BiPtS (P2_13) by DFT (LDA) → atomic volume 20.2 Å³ per atom